Pd$_{8}$ON$_{15}$ [R$\bar{3}$], near configuration by GAM (remark: doubtful: it includes the strain energy of another functional's geometry) => E$_{int}$ of the pair (< 0 for attraction) -0.785 eV
In$_{5}$ScCN$_{5}$ [P1], near configuration by r2SCAN+rVV10 (remark: doubtful: it includes the strain energy of another functional's geometry) => E$_{int}$ of the pair (< 0 for attraction) -0.329 eV
Fe4RuSi7 [I4/mmm], middle pair by DFT (LDA) (remark: doubtful: it includes the strain energy of another functional's geometry) => E$_{int}$ of the pair (< 0 for attraction) 1.278 eV
Mo$_{6}$S$_{7}$Br [R$\bar{3}$], long dopant–dopant distance by DFT (r2SCAN) => E$_{int}$ of the pair (< 0 for attraction) -0.101 eV
Ir$_{10}$Pd$_{2}$Sc$_{3}$La$_{6}$Sb$_{9}$ [C2], intermediate pair by hybrid DFT (HSE06) (remark: doubtful: it includes the strain energy of another functional's geometry) => E$_{int}$ of the pair (< 0 for attraction) 0.078 eV
Ga$_{6}$CdN$_{2}$P$_{5}$ [Imm2], near configuration by PET-OMat-S (machine-learned potential) => E$_{int}$ of the pair (< 0 for attraction) -0.559 eV
Ru10CuRh5Pt4 [Cm], middle pair by DFT-PBEsol (remark: doubtful) => E$_{int}$ of the pair (< 0 for attraction) -0.022 eV
V$_{4}$O$_{9}$Br [Cm], near configuration by DFT-PBEsol (remark: doubtful: the reference from which the result counts may be unsound) => E$_{int}$ of the pair (< 0 for attraction) 0.192 eV
Cu$_{2}$BaRb$_{9}$Sb$_{4}$ [P1], intermediate pair by DFT (LDA) (remark: doubtful: it includes the strain energy of another functional's geometry) => E$_{int}$ of the pair (< 0 for attraction) -0.466 eV
Ti$_{2}$Al$_{4}$Mg$_{2}$SO$_{11}$ [P1], intermediate pair by SevenNet-l3i5 (machine-learned potential) (remark: doubtful: the cells may differ in a second way, such as a distortion that only some of them made, so their differences needn't come from the stated change) => E$_{int}$ of the pair (< 0 for attraction) -0.094 eV
Bi$_{2}$Au$_{4}$LaBa$_{9}$ [C2/m], long dopant–dopant distance by PET-MAD-S 1.6 (machine-learned potential) => E$_{int}$ of the pair (< 0 for attraction) -0.067 eV
Ga$_{11}$GeSe$_{6}$S$_{6}$ [P3], long dopant–dopant distance by DFT (LDA) (remark: doubtful: it includes the strain energy of another functional's geometry) => E$_{int}$ of the pair (< 0 for attraction) -0.436 eV
Sn$_{7}$LiRh$_{4}$ [Imma], long dopant–dopant distance by MACE-MPA-0 (machine-learned potential) (remark: doubtful: the cell, or its vacuum, may be too small for this result) => E$_{int}$ of the pair (< 0 for attraction) 0.188 eV
SnIn$_{6}$P$_{4}$As$_{2}$Sb [C2], intermediate pair by vdW-DF-cx (remark: doubtful: it includes the strain energy of another functional's geometry) => E$_{int}$ of the pair (< 0 for attraction) -0.007 eV
As$_{14}$Be$_{2}$Te$_{19}$ [P1], long dopant–dopant distance by DFT (LDA) (remark: doubtful: it includes the strain energy of another functional's geometry) => E$_{int}$ of the pair (< 0 for attraction) -1.003 eV
MoGe5N8 [Pmna], far pair by PET-OMat-S (machine-learned potential) => E$_{int}$ of the pair (< 0 for attraction) -0.033 eV
PbMo$_{7}$Nb$_{4}$Ti$_{4}$ [Cmmm], intermediate pair by MACE-MPA-0 (machine-learned potential) => E$_{int}$ of the pair (< 0 for attraction) 0.078 eV
Mo$_{2}$Ta$_{2}$SSe$_{6}$I [Cm], intermediate pair by rVV10 => E$_{int}$ of the pair (< 0 for attraction) 0.090 eV
Rh$_{5}$NiMg$_{5}$P [C2/m], near configuration by AM05 (remark: doubtful: it includes the strain energy of another functional's geometry) => E$_{int}$ of the pair (< 0 for attraction) 0.095 eV
Al$_{3}$TiTa$_{11}$C$_{9}$ [Cm], long dopant–dopant distance by DFT (r2SCAN) (remark: doubtful: the reference from which the result counts may be unsound) => E$_{int}$ of the pair (< 0 for attraction) 0.271 eV
Cd$_{4}$Sr$_{6}$GeP$_{7}$ [P1], intermediate pair by DFT (r2SCAN) (remark: doubtful: the reference from which the result counts may be unsound) => E$_{int}$ of the pair (< 0 for attraction) 0.591 eV
CdTa$_{5}$Se$_{12}$ [Cm], intermediate pair by rVV10 (remark: doubtful: the cells may differ in a second way, such as a distortion that only some of them made, so their differences needn't come from the stated change) => E$_{int}$ of the pair (< 0 for attraction) -0.359 eV
Bi$_{2}$LaBa$_{7}$Se$_{4}$ [P1], intermediate pair by PET-OMAD-S (machine-learned potential) => E$_{int}$ of the pair (< 0 for attraction) -0.263 eV
ReMg$_{7}$C$_{12}$ [C2/m], near configuration by SevenNet-0+D3(BJ) (machine-learned potential) => E$_{int}$ of the pair (< 0 for attraction) -0.316 eV
LuSr$_{5}$O$_{12}$ [Cm], near configuration by SevenNet-l3i5 (machine-learned potential) => E$_{int}$ of the pair (< 0 for attraction) -0.334 eV
TiSr$_{5}$BaO$_{8}$ [P4/mmm], intermediate pair by rev-vdW-DF2+U (remark: doubtful: it includes the strain energy of another functional's geometry) => E$_{int}$ of the pair (< 0 for attraction) 0.005 eV
Ag$_{3}$ScAs$_{2}$O$_{7}$N [Cm], long dopant–dopant distance by DFT-PBEsol (remark: doubtful: the reference from which the result counts may be unsound) => E$_{int}$ of the pair (< 0 for attraction) -0.716 eV
Ga$_{5}$NbSe$_{9}$ [P1], intermediate pair by AM05 (remark: doubtful: it includes the strain energy of another functional's geometry) => E$_{int}$ of the pair (< 0 for attraction) 0.002 eV
Cu7IrAl8O16 [C2/m], middle pair by r2SCAN+D3(BJ)-ATM (remark: doubtful: it includes the strain energy of another functional's geometry) => E$_{int}$ of the pair (< 0 for attraction) -0.315 eV
Ga$_{14}$Se$_{7}$Bi$_{2}$Te$_{12}$ [P1], near configuration by DFT-PBEsol (remark: doubtful) => E$_{int}$ of the pair (< 0 for attraction) -0.288 eV
MgGa5AlN2P5 [P1], close pair by DFT (r2SCAN) (remark: doubtful) => E$_{int}$ of the pair (< 0 for attraction) 0.052 eV
Sn2Pb19S15Se6 [Cm], far pair by hybrid DFT (HSE06) (remark: doubtful: it includes the strain energy of another functional's geometry) => E$_{int}$ of the pair (< 0 for attraction) -0.011 eV